Task: estimate the r2SCAN+rVV10//rev-vdW-DF2 result for the formation of NH2NH* and H* from N2H4* on the Mo(110) slab with Cp preadsorbed at a surface density of 1.7 nm⁻² (surface cell area 1.75 nm²) (remark: the same calculation in rev-vdW-DF2 missed its lab check on clean surfaces' barriers; any barrier to entering the layer is left out).
Answer: E_TS − E(gas-phase reactant) -1.09 eV

Task: estimate the RPBE//rev-vdW-DF2 result for Mo((CH3)3CN)(N(CH3)2)2 adsorbed on Si-terminated tetragonal MoSi2(112) (remark: the same calculation in rev-vdW-DF2 missed its lab check).
Answer: ΔE_f [Mo(s), CH4(g), NH3(g), H2(g) reference] 7.58 eV

Task: estimate the transition-state theory on rev-vdW-DF2//r2SCAN+rVV10 result for the reaction HfCp(NMe2)3 → C11H22HfN3* + H* (by C-H scission; HfCp(NMe2)3 = (cyclopentadienyl)tris(dimethylamido)hafnium) at a full inhibitor layer of isopropanol (bound by iPrOH → C3H7O* + ½ H2; 4.0 per nm²) on clean (110) surface of tungsten (1.48 nm² surface unit cell, gas-phase pressure of 10 Pa) (remark: not checked against measurements; assumes that the H is carried off; the top may be a constrained point on the way into the layer; with estimated vibrations).
Answer: log10 of the net rate per site in s⁻¹ at 150 °C, ignoring competing reactions -22.3, log10 of the net rate per site in s⁻¹ at 250 °C, ignoring competing reactions -19.4 and log10 of the net rate per site in s⁻¹ at 350 °C, ignoring competing reactions -17.4

Q: What does binary-encounter-Bethe (BEB) theory on Hartree-Fock orbitals with an ωB97M-V threshold give for gaseous IrClBr2 (name: dibromochloroiridium) (remark: not checked against measurements; Hartree-Fock's electronic state may differ from DFT's)?
A: The maximum total electron-impact ionization cross section is 15.0 Å² and the electron energy at the peak of the ionisation cross section is 70 eV.

Q: What does rev-vdW-DF2 give for a layer of atomic H on the Rh(111) surface (10.6 H atoms/nm²) (remark: this method missed its lab check on pure metals)?
A: The mean adsorption energy per H atom (H taken from gaseous ½ H2, negative if exothermic) is -0.50 eV.

Q: What does LAK on r2SCAN geometries give for an O atom (bonded to 2 In and 2 Ga at 1.88 to 2.39 Å) in low-density a-InGaZnO4 model with ρ = 4.75 g·cm⁻³ (undefected host, quenched structure no. 7) (remark: such values missed their lab check; a learned potential made the glass)?
A: The ¹⁷O quadrupole coupling C_Q (eQV_zz/h) is 3.37 MHz.

Q: What does PBE0-D3(BJ)//ωB97X-D3(BJ) give for the O-loss channel forming GaH⁻ in DEA to gaseous Ga(O)H (remark: not checked against measurements)?
A: The thermodynamic energy threshold E_thr at 0 K is 3.99 eV.

Task: estimate the HSE06 result for In on S's site in free-standing monolayer 2H-MoS2 (remark: such sites, shapes and spins missed their lab check).
Answer: total spin magnetisation (q = +1) 0.0 μ_B, distance from In to the nearest Mo atom, charge state q = +1 3.63 angstrom, Bader charge of In for the defect in charge state +1 0.68 e, total spin magnetisation (q = 0) 1 μ_B, distance from In to the nearest Mo atom, charge state q = 0 3.45 angstrom and Bader charge of In for the defect in charge state 0 0.60 e